Relaxed structures from a DFT study of Te on As's site at the As core of the perfect 60° dislocation in GaAs (F-43m)

They can include metastable forms and reference structures, such as a clean host or a free molecule. Learned potentials proposed many of the starting structures, and made any amorphous part.

The defect in the dipole's cell (As287Ga288Te, net moment 1 μB), relaxed in r2SCAN:
576
Lattice="18.9511 -19.7375 -0.8986 22.6495 19.7375 0.508 0 0 16.0337" pbc="T T T"
As 24.824 -0.432 -0.23
As 23.019 -3.708 0.008
Ga 18.352 -2.877 -0.003
Ga 25.325 -2.869 0.009
Ga 23.184 -6.171 0.139
As 16.115 -3.758 0.085
As 20.641 -16.857 0.209
Ga 23.017 -16.021 0.208
As 23.187 -13.557 0.235
As 25.606 -10.275 0.229
Ga 20.928 -9.452 0.221
As 20.876 -6.991 0.161
As 27.959 -6.921 0.204
Ga 16.274 -6.203 0.223
As 30.341 -3.436 0.183
Ga 16.122 -16.036 0.267
As 16.277 -13.581 0.326
Ga 25.55 -12.764 0.251
Ga 18.579 -12.74 0.265
As 18.624 -10.284 0.266
Ga 27.953 -9.438 0.271
Ga 30.301 -5.988 0.276
Te 11.164 -0.648 0.312
Ga 14.07 -9.489 0.385
As 14.016 -7.063 0.388
Ga 11.668 -3.237 0.409
As 11.785 -10.292 0.511
Ga 32.877 -2.738 0.496
Ga 9.464 -6.395 0.62
As 7.152 -7.059 0.726
As 9.435 -4.003 0.742
As 40.425 -0.434 0.663
As 33.511 -0.318 0.73
Ga 35.917 0.443 0.685
As 36.464 2.868 0.836
Ga 5.154 -2.861 0.882
Ga 1.189 0.446 1.049
Ga 32.137 3.965 1.01
Ga 34.443 7.038 0.961
As 5.66 -0.435 1.083
Ga 8.049 0.363 1.117
As 8.811 2.748 1.137
As 32.131 6.356 1.063
As 29.9 3.113 1.156
Ga 27.562 7.074 1.248
Ga 29.811 10.269 1.166
Ga 11.367 3.464 1.292
As 11.317 6.007 1.254
Ga 13.657 6.931 1.336
As 13.659 9.448 1.279
As 27.519 9.494 1.262
Ga 25.326 13.588 1.344
Ga 25.452 3.741 1.413
As 18.413 6.158 1.413
As 25.315 6.187 1.356
Ga 20.72 6.986 1.408
As 20.672 9.446 1.38
Ga 16.005 10.275 1.353
Ga 22.975 10.282 1.354
As 23.024 12.739 1.383
As 16.064 12.761 1.356
Ga 18.423 13.559 1.399
As 25.492 16.041 1.423
As 16.271 2.848 1.474
As 23.216 2.861 1.507
Ga 18.576 3.695 1.498
As 18.621 16.022 1.459
Ga 20.991 16.866 1.468
As 14.475 -0.521 1.586
As 21.368 -0.44 1.749
Ga 16.718 0.406 1.675
Ga 23.625 0.421 1.732
As 28.275 -0.357 1.773
As 19.526 -3.716 2.023
Ga 21.803 -2.88 1.984
Ga 30.276 0.894 2.048
As 26.607 -3.656 2.057
Ga 14.951 -2.934 2.064
Ga 28.954 -2.767 2.118
Ga 19.533 -16.021 2.222
Ga 22.037 -12.732 2.24
As 22.093 -10.267 2.227
Ga 24.423 -9.452 2.223
As 17.424 -7.014 2.228
As 24.39 -6.977 2.159
Ga 19.703 -6.171 2.157
Ga 26.718 -6.135 2.184
As 17.2 -16.882 2.258
As 19.709 -13.562 2.262
Ga 15.18 -12.733 2.345
As 29.119 -10.317 2.294
Ga 17.485 -9.462 2.276
As 31.477 -6.886 2.311
As 15.201 -10.298 2.375
Ga 12.88 -6.291 2.42
As 12.776 -3.871 2.433
Ga 10.639 -9.527 2.539
Ga 33.854 -6.12 2.456
As 34.018 -3.638 2.506
As 10.614 -7.125 2.598
Ga 36.45 -2.862 2.57
As 36.975 -0.432 2.679
Ga 39.35 0.422 2.676
Ga 6.068 -6.214 2.757
Ga 8.445 -3.096 2.807
Ga 32.571 0.723 2.776
As 6.148 -3.78 2.856
Ga 35.461 3.784 2.861
As 35.54 6.209 2.944
As 33.171 3.081 2.982
As 9.016 -0.727 3.11
As 2.254 -0.412 3.051
Ga 4.62 0.448 3.095
As 5.196 2.868 3.108
Ga 7.642 3.627 3.143
Ga 30.996 7.112 3.092
As 30.965 9.515 3.148
Ga 28.765 3.906 3.177
As 7.758 6.115 3.162
As 28.717 6.314 3.235
Ga 10.138 6.895 3.239
As 12.68 2.719 3.327
Ga 12.489 10.324 3.263
Ga 26.393 10.305 3.283
As 26.421 12.742 3.331
As 26.601 2.914 3.423
Ga 15.003 3.648 3.436
As 14.884 6.128 3.362
As 21.887 6.161 3.417
Ga 17.213 6.971 3.404
Ga 24.166 7.007 3.365
As 17.182 9.446 3.365
As 24.113 9.456 3.351
Ga 19.511 10.266 3.384
As 19.571 12.73 3.401
Ga 21.898 13.566 3.397
Ga 24.423 16.891 3.445
Ga 13.152 0.259 3.467
As 19.776 2.861 3.527
Ga 22.05 3.706 3.497
As 22.092 16.024 3.463
As 17.91 -0.442 3.727
Ga 20.172 0.415 3.716
Ga 27.048 0.496 3.726
As 24.824 -0.432 3.778
As 23.019 -3.708 4.017
Ga 18.345 -2.878 4.006
Ga 25.326 -2.869 4.018
Ga 23.184 -6.171 4.147
As 16.106 -3.749 4.095
As 20.641 -16.857 4.218
Ga 23.017 -16.021 4.218
As 23.187 -13.556 4.244
As 25.607 -10.274 4.237
Ga 20.928 -9.451 4.229
As 20.876 -6.991 4.17
As 27.959 -6.92 4.213
Ga 16.272 -6.194 4.231
As 30.341 -3.436 4.191
Ga 16.122 -16.035 4.276
As 16.276 -13.58 4.335
Ga 25.551 -12.763 4.261
Ga 18.579 -12.74 4.274
As 18.624 -10.284 4.275
Ga 27.953 -9.437 4.279
Ga 30.301 -5.987 4.285
Ga 14.071 -9.491 4.397
As 14.019 -7.067 4.406
Ga 11.63 -3.011 4.435
As 11.125 -0.637 4.387
As 11.785 -10.291 4.52
Ga 32.877 -2.738 4.504
Ga 9.472 -6.377 4.631
As 7.159 -7.052 4.735
As 40.423 -0.435 4.673
As 33.511 -0.317 4.739
Ga 35.916 0.443 4.694
As 9.466 -3.993 4.757
As 36.464 2.868 4.845
Ga 5.161 -2.855 4.889
Ga 32.137 3.965 5.018
Ga 34.443 7.039 4.97
As 5.697 -0.438 5.087
Ga 8.114 0.344 5.094
Ga 1.186 0.446 5.062
As 8.818 2.748 5.147
As 32.131 6.356 5.072
As 29.9 3.113 5.165
Ga 29.813 10.277 5.175
Ga 11.355 3.462 5.289
As 11.316 6.007 5.263
Ga 13.653 6.93 5.343
Ga 27.563 7.077 5.257
As 13.659 9.448 5.287
As 27.521 9.497 5.271
Ga 25.453 3.742 5.422
As 18.41 6.155 5.421
As 25.316 6.188 5.365
Ga 20.716 6.984 5.416
As 20.671 9.445 5.388
Ga 16.004 10.274 5.361
Ga 22.974 10.282 5.363
As 23.026 12.739 5.391
As 16.064 12.761 5.365
Ga 18.423 13.558 5.408
Ga 25.327 13.589 5.352
As 25.497 16.042 5.431
As 16.261 2.841 5.48
As 23.217 2.861 5.516
Ga 18.565 3.691 5.506
As 18.62 16.022 5.468
Ga 20.991 16.866 5.478
As 14.449 -0.537 5.564
Ga 16.681 0.396 5.679
Ga 23.625 0.421 5.741
As 21.367 -0.439 5.76
As 28.276 -0.357 5.781
As 19.523 -3.715 6.032
Ga 21.8 -2.88 5.992
As 26.607 -3.656 6.065
Ga 14.933 -2.927 6.08
Ga 28.954 -2.767 6.127
Ga 30.277 0.894 6.056
Ga 19.532 -16.02 6.231
Ga 22.037 -12.732 6.249
As 22.093 -10.267 6.236
Ga 24.423 -9.451 6.231
As 17.422 -7.011 6.236
As 24.39 -6.977 6.167
Ga 19.702 -6.17 6.166
Ga 26.718 -6.135 6.192
As 17.199 -16.882 6.266
As 19.709 -13.562 6.27
As 29.119 -10.315 6.303
Ga 17.484 -9.459 6.284
As 31.477 -6.886 6.319
Ga 15.181 -12.733 6.355
As 15.201 -10.298 6.386
Ga 12.868 -6.267 6.42
As 12.751 -3.851 6.405
Ga 10.639 -9.525 6.548
Ga 33.854 -6.12 6.464
As 34.017 -3.638 6.514
As 10.613 -7.125 6.606
Ga 36.45 -2.862 6.579
As 36.973 -0.432 6.688
Ga 39.348 0.422 6.685
Ga 6.07 -6.209 6.764
Ga 8.453 -3.094 6.803
Ga 32.571 0.723 6.785
As 6.153 -3.777 6.865
Ga 35.461 3.785 6.869
As 33.171 3.081 6.99
As 35.54 6.209 6.952
As 9.043 -0.728 7.105
As 2.265 -0.413 7.056
Ga 4.638 0.441 7.089
As 5.2 2.866 7.115
Ga 7.645 3.626 7.146
Ga 30.996 7.113 7.1
Ga 28.766 3.906 7.185
As 7.758 6.115 7.17
As 28.717 6.315 7.244
Ga 10.137 6.897 7.245
As 30.965 9.516 7.156
As 12.672 2.712 7.324
Ga 12.489 10.324 7.271
Ga 26.393 10.307 7.291
As 26.423 12.743 7.339
Ga 13.145 0.246 7.444
As 26.602 2.914 7.431
Ga 14.993 3.644 7.44
As 14.882 6.126 7.369
As 21.886 6.16 7.424
Ga 17.211 6.97 7.411
Ga 24.165 7.007 7.373
As 17.182 9.445 7.373
As 24.113 9.457 7.359
Ga 19.51 10.265 7.392
As 19.571 12.73 7.409
Ga 21.898 13.566 7.405
As 19.772 2.86 7.533
Ga 22.047 3.704 7.505
As 22.094 16.024 7.47
Ga 24.426 16.892 7.45
As 17.899 -0.443 7.728
Ga 20.162 0.413 7.722
Ga 27.05 0.496 7.734
As 24.826 -0.432 7.786
As 23.018 -3.708 8.025
Ga 18.339 -2.877 8.013
Ga 25.325 -2.869 8.026
As 16.101 -3.751 8.102
As 20.642 -16.858 8.226
Ga 23.018 -16.022 8.222
As 25.607 -10.274 8.246
Ga 20.928 -9.451 8.237
As 20.876 -6.991 8.177
As 27.959 -6.92 8.222
Ga 16.268 -6.193 8.239
Ga 23.184 -6.171 8.155
As 30.341 -3.435 8.2
Ga 16.122 -16.036 8.284
As 16.277 -13.582 8.343
As 23.188 -13.557 8.252
Ga 25.55 -12.762 8.268
Ga 18.579 -12.739 8.282
As 18.624 -10.283 8.282
Ga 27.953 -9.437 8.288
Ga 30.301 -5.987 8.293
Ga 14.068 -9.482 8.402
As 14.012 -7.057 8.406
Ga 11.643 -3.017 8.43
As 11.136 -0.643 8.399
As 11.785 -10.291 8.528
Ga 32.877 -2.738 8.513
Ga 9.471 -6.373 8.637
As 7.16 -7.051 8.742
As 40.424 -0.435 8.679
As 33.51 -0.318 8.747
Ga 35.915 0.444 8.702
As 9.471 -3.989 8.759
Ga 5.161 -2.855 8.893
As 36.463 2.868 8.853
Ga 32.137 3.965 9.027
Ga 34.444 7.039 8.978
As 5.703 -0.44 9.091
Ga 8.123 0.34 9.077
Ga 1.189 0.445 9.063
As 32.131 6.356 9.08
As 8.818 2.747 9.153
As 29.9 3.113 9.173
Ga 29.813 10.278 9.182
Ga 11.353 3.461 9.284
As 11.316 6.007 9.269
Ga 13.653 6.929 9.349
Ga 27.563 7.077 9.265
As 13.659 9.447 9.295
As 27.522 9.497 9.279
Ga 25.452 3.742 9.43
As 18.409 6.154 9.428
As 25.316 6.188 9.372
Ga 20.716 6.984 9.424
As 20.671 9.444 9.396
Ga 16.003 10.274 9.369
Ga 22.974 10.282 9.371
As 23.026 12.738 9.399
As 16.064 12.76 9.373
Ga 18.423 13.558 9.416
Ga 25.327 13.59 9.359
As 25.497 16.042 9.438
As 16.259 2.839 9.484
As 23.216 2.861 9.523
Ga 18.563 3.689 9.513
As 18.621 16.022 9.476
Ga 20.991 16.866 9.484
As 14.443 -0.539 9.566
Ga 16.676 0.393 9.684
Ga 23.626 0.421 9.747
As 21.369 -0.44 9.762
As 28.276 -0.357 9.79
As 19.523 -3.716 10.037
Ga 21.8 -2.88 9.999
As 26.607 -3.656 10.074
Ga 14.932 -2.925 10.087
Ga 28.954 -2.767 10.135
Ga 30.276 0.894 10.065
Ga 19.532 -16.02 10.237
As 22.093 -10.267 10.244
Ga 24.423 -9.452 10.24
As 17.422 -7.012 10.242
As 24.39 -6.977 10.176
Ga 19.702 -6.171 10.173
Ga 26.718 -6.135 10.201
As 17.2 -16.882 10.275
As 19.709 -13.562 10.278
Ga 22.037 -12.732 10.256
As 29.12 -10.317 10.312
Ga 17.484 -9.46 10.292
As 31.477 -6.886 10.327
Ga 15.18 -12.734 10.361
As 15.201 -10.299 10.388
Ga 12.868 -6.268 10.427
As 12.751 -3.853 10.411
Ga 33.854 -6.119 10.472
As 34.018 -3.638 10.522
Ga 10.638 -9.527 10.555
As 10.613 -7.127 10.612
Ga 36.45 -2.862 10.587
As 36.975 -0.432 10.695
Ga 39.35 0.422 10.692
Ga 6.069 -6.211 10.77
Ga 8.45 -3.097 10.8
Ga 32.571 0.723 10.794
As 6.152 -3.779 10.87
Ga 35.461 3.784 10.878
As 33.171 3.081 10.999
As 35.54 6.208 10.96
As 9.044 -0.729 11.098
As 2.261 -0.413 11.062
Ga 4.631 0.442 11.085
As 5.199 2.865 11.122
Ga 7.644 3.628 11.148
Ga 30.995 7.112 11.108
Ga 28.765 3.906 11.193
As 7.758 6.116 11.178
As 30.964 9.515 11.164
As 12.675 2.716 11.323
As 28.717 6.314 11.252
Ga 10.138 6.894 11.252
Ga 12.489 10.324 11.278
Ga 26.393 10.306 11.299
As 26.422 12.742 11.346
Ga 13.123 0.251 11.43
As 26.601 2.913 11.439
Ga 14.999 3.643 11.446
As 14.883 6.125 11.376
As 21.887 6.161 11.432
Ga 17.212 6.969 11.419
Ga 24.165 7.007 11.38
As 17.182 9.445 11.381
As 24.113 9.457 11.367
Ga 19.51 10.265 11.4
As 19.571 12.73 11.417
Ga 21.898 13.565 11.413
As 19.774 2.859 11.539
Ga 22.049 3.705 11.512
As 22.093 16.023 11.478
Ga 24.424 16.891 11.456
As 17.914 -0.445 11.724
Ga 20.173 0.414 11.726
Ga 27.048 0.496 11.742
As 24.824 -0.432 11.794
As 23.018 -3.708 12.032
Ga 18.344 -2.88 12.02
Ga 25.325 -2.869 12.034
As 16.104 -3.752 12.107
As 20.641 -16.858 12.233
Ga 23.017 -16.021 12.228
Ga 20.928 -9.451 12.246
As 20.875 -6.991 12.185
As 27.959 -6.921 12.23
Ga 16.272 -6.195 12.247
Ga 23.183 -6.171 12.164
As 30.341 -3.436 12.208
Ga 16.122 -16.035 12.292
As 23.187 -13.556 12.26
Ga 25.55 -12.763 12.276
Ga 18.578 -12.74 12.29
As 18.624 -10.284 12.29
As 25.607 -10.275 12.254
Ga 27.953 -9.438 12.296
Ga 30.301 -5.987 12.301
As 16.276 -13.581 12.351
Ga 14.071 -9.492 12.407
As 14.018 -7.069 12.404
Ga 11.636 -3.01 12.425
As 11.123 -0.637 12.414
As 11.785 -10.293 12.536
Ga 32.877 -2.738 12.521
Ga 9.471 -6.381 12.642
As 40.425 -0.435 12.687
Ga 35.917 0.443 12.71
As 7.158 -7.053 12.75
As 9.471 -3.994 12.756
As 33.511 -0.318 12.756
Ga 5.155 -2.861 12.896
As 36.464 2.868 12.862
Ga 8.089 0.359 13.036
Ga 32.137 3.964 13.035
Ga 34.443 7.037 12.986
As 5.683 -0.441 13.096
Ga 1.189 0.446 13.071
As 32.131 6.355 13.088
As 8.815 2.749 13.159
As 29.9 3.112 13.181
Ga 29.813 10.275 13.19
Ga 11.358 3.455 13.283
As 11.319 6.003 13.28
Ga 27.563 7.076 13.273
As 13.659 9.448 13.303
As 27.521 9.496 13.287
Ga 25.452 3.742 13.438
As 18.411 6.154 13.436
As 25.316 6.188 13.381
Ga 13.656 6.93 13.355
Ga 20.718 6.984 13.431
As 20.671 9.445 13.404
Ga 16.005 10.275 13.377
Ga 22.974 10.281 13.379
As 23.024 12.738 13.407
As 16.064 12.761 13.381
Ga 18.423 13.559 13.424
Ga 25.325 13.588 13.366
As 25.493 16.04 13.446
As 14.475 -0.551 13.54
As 16.266 2.837 13.49
As 23.216 2.861 13.531
Ga 18.569 3.69 13.519
As 18.621 16.022 13.484
Ga 20.991 16.866 13.493
Ga 16.706 0.39 13.679
As 21.368 -0.44 13.773
As 28.275 -0.357 13.798
Ga 23.625 0.421 13.757
As 19.525 -3.716 14.046
Ga 21.802 -2.88 14.008
As 26.607 -3.656 14.082
Ga 14.957 -2.932 14.104
Ga 28.954 -2.767 14.144
Ga 30.276 0.893 14.073
Ga 19.533 -16.021 14.246
Ga 24.423 -9.452 14.248
As 24.39 -6.977 14.184
Ga 19.703 -6.171 14.182
Ga 26.718 -6.135 14.209
As 17.2 -16.882 14.283
As 19.708 -13.562 14.287
Ga 22.037 -12.732 14.265
As 22.093 -10.267 14.252
As 29.119 -10.318 14.319
Ga 17.484 -9.462 14.3
As 17.424 -7.014 14.251
As 31.477 -6.886 14.336
Ga 15.18 -12.733 14.37
As 15.201 -10.298 14.399
Ga 12.877 -6.298 14.425
As 12.771 -3.879 14.383
Ga 33.854 -6.12 14.481
As 34.018 -3.638 14.531
Ga 10.638 -9.531 14.563
As 10.612 -7.129 14.62
Ga 36.451 -2.862 14.595
As 36.975 -0.432 14.704
Ga 39.35 0.422 14.701
Ga 6.062 -6.223 14.778
Ga 8.434 -3.145 14.793
Ga 32.571 0.723 14.802
As 6.131 -3.79 14.881
Ga 35.461 3.784 14.886
As 33.171 3.081 15.007
As 35.539 6.208 14.969
As 8.848 -0.735 15.109
As 2.259 -0.412 15.071
Ga 4.627 0.448 15.098
As 5.196 2.868 15.13
Ga 30.995 7.111 15.116
Ga 7.639 3.624 15.159
Ga 28.765 3.905 15.202
As 7.758 6.112 15.186
As 30.964 9.513 15.172
As 12.704 2.758 15.348
As 28.716 6.314 15.26
Ga 10.137 6.893 15.26
Ga 12.489 10.323 15.287
Ga 26.39 10.302 15.307
As 26.601 2.913 15.448
As 14.892 6.144 15.385
As 21.886 6.16 15.441
Ga 17.222 6.979 15.428
Ga 24.164 7.006 15.389
As 17.185 9.451 15.39
As 24.111 9.455 15.376
Ga 19.514 10.269 15.409
As 19.572 12.732 15.425
As 26.415 12.737 15.355
Ga 21.899 13.567 15.422
Ga 13.399 0.372 15.468
As 19.774 2.86 15.55
Ga 15.033 3.673 15.458
Ga 22.049 3.705 15.521
As 22.093 16.024 15.487
Ga 24.424 16.891 15.466
As 17.908 -0.443 15.741
Ga 20.171 0.414 15.738
Ga 27.048 0.496 15.751
